| Crystal | Symmetry | Functional | Result |
|---|---|---|---|
| KOCN | R3m | r²SCAN | average partial charge on potassium by Bader partitioning 0.89 e; average partial charge on carbon by Bader partitioning 1.95 e; average partial charge on oxygen by Bader partitioning -1.32 e; average partial charge on nitrogen by Bader partitioning -1.52 e |
| KCa7Si3O12F3 | P31c | r²SCAN | average partial charge on potassium by Bader partitioning 0.84 e; average partial charge on calcium by Bader partitioning 1.63 e; average partial charge on silicon by Bader partitioning 3.29 e; average partial charge on oxygen by Bader partitioning -1.63 e; average partial charge on fluorine by Bader partitioning -0.85 e |
| Fe7Pt | Im-3m | r²SCAN | average partial charge on iron by Bader partitioning 0.19 e; average partial charge on platinum by Bader partitioning -1.32 e |
| MgNi2Al9 | I41/amd | r²SCAN | average partial charge on magnesium by Bader partitioning 1.51 e; average partial charge on nickel by Bader partitioning -3.13 e; average partial charge on aluminum by Bader partitioning 0.53 e |
| LaAgIn3 | I4mm | r²SCAN | average partial charge on lanthanum by Bader partitioning 1.48 e; average partial charge on silver by Bader partitioning -0.77 e; average partial charge on indium by Bader partitioning -0.24 e |
| SrLaAgS3 | Pnma | r2SCAN+rVV10 | average partial charge on silver by Bader partitioning 0.21 e; average partial charge on strontium by Bader partitioning 1.56 e; average partial charge on lanthanum by Bader partitioning 1.89 e; average partial charge on sulfur by Bader partitioning -1.22 e |
| Y5IrZn4 | P4/mmm | r²SCAN | average partial charge on yttrium by Bader partitioning 1.53 e; average partial charge on iridium by Bader partitioning -2.06 e; average partial charge on zinc by Bader partitioning -1.40 e |
| ScHf5Zr3 | P63/mcm | r²SCAN | average partial charge on scandium by Bader partitioning 1.34 e; average partial charge on hafnium by Bader partitioning -0.23 e; average partial charge on zirconium by Bader partitioning -0.07 e |
| La2Pt4Sn3Bi | P-4m2 | r²SCAN | average partial charge on lanthanum by Bader partitioning 1.66 e; average partial charge on platinum by Bader partitioning -1.27 e; average partial charge on tin by Bader partitioning 0.48 e; average partial charge on bismuth by Bader partitioning 0.32 e |
| CaLa2CrO6 | P-1 | r2SCAN+U | average partial charge on calcium by Bader partitioning 1.53 e; average partial charge on lanthanum by Bader partitioning 2.13 e; average partial charge on chromium by Bader partitioning 2.09 e; average partial charge on oxygen by Bader partitioning -1.31 e |
| LiVO(PO4) | Pnma | r2SCAN+U | average partial charge on lithium by Bader partitioning 0.91 e; average partial charge on vanadium by Bader partitioning 2.23 e; average partial charge on phosphorus by Bader partitioning 3.90 e; average partial charge on oxygen by Bader partitioning -1.41 e |
| VMoO2 | Pc | r2SCAN+U | average partial charge on vanadium by Bader partitioning 1.94 e; average partial charge on molybdenum by Bader partitioning 0.69 e; average partial charge on oxygen by Bader partitioning -1.31 e |
| HgMn3O7 | R-3 | r2SCAN+U | average partial charge on mercury by Bader partitioning 1.21 e; average partial charge on manganese by Bader partitioning 2.00 e; average partial charge on oxygen by Bader partitioning -1.03 e |
| CaPt4Sn2 | P42/mnm | r²SCAN | average partial charge on calcium by Bader partitioning 1.45 e; average partial charge on platinum by Bader partitioning -0.72 e; average partial charge on tin by Bader partitioning 0.71 e |
| NbP4O12 | C2/c | r²SCAN | average partial charge on niobium by Bader partitioning 2.69 e; average partial charge on phosphorus by Bader partitioning 3.89 e; average partial charge on oxygen by Bader partitioning -1.52 e |
| natroxalate (Na2C2O4) | - | r²SCAN | average partial charge on sodium by Bader partitioning 0.90 e; average partial charge on carbon by Bader partitioning 1.74 e; average partial charge on oxygen by Bader partitioning -1.32 e |
| ThOTe | P4/nmm | r²SCAN | average partial charge on thorium by Bader partitioning 2.45 e; average partial charge on oxygen by Bader partitioning -1.38 e; average partial charge on tellurium by Bader partitioning -1.07 e |
| C13H11FO4 | P-1 | r2SCAN+rVV10 | average partial charge on carbon by Bader partitioning 0.35 e; average partial charge on hydrogen by Bader partitioning 0.07 e; average partial charge on oxygen by Bader partitioning -1.18 e; average partial charge on fluorine by Bader partitioning -0.69 e |
| Y6Pt13Al4 | Im-3m | r²SCAN | average partial charge on yttrium by Bader partitioning 1.83 e; average partial charge on platinum by Bader partitioning -1.45 e; average partial charge on aluminum by Bader partitioning 1.99 e |
| RhO | P42/mmc | r²SCAN | average partial charge on rhodium by Bader partitioning 0.94 e; average partial charge on oxygen by Bader partitioning -0.94 e |
| NbFeB | Pnma | r²SCAN | average partial charge on niobium by Bader partitioning 1.24 e; average partial charge on iron by Bader partitioning 0.00 e; average partial charge on boron by Bader partitioning -1.24 e |
| ordered YTe0.25Se0.75 | P63/mmc | r2SCAN+rVV10 | average partial charge on yttrium by Bader partitioning 1.65 e; average partial charge on tellurium by Bader partitioning -1.49 e; average partial charge on selenium by Bader partitioning -1.71 e |
| TaFeNiRu | Pmmm | r²SCAN | average partial charge on tantalum by Bader partitioning 1.26 e; average partial charge on iron by Bader partitioning 0.12 e; average partial charge on nickel by Bader partitioning -0.52 e; average partial charge on ruthenium by Bader partitioning -0.86 e |
| Cs2PaO4 | I4/mmm | r²SCAN | average partial charge on cesium by Bader partitioning 0.85 e; average partial charge on protactinium by Bader partitioning 2.94 e; average partial charge on oxygen by Bader partitioning -1.16 e |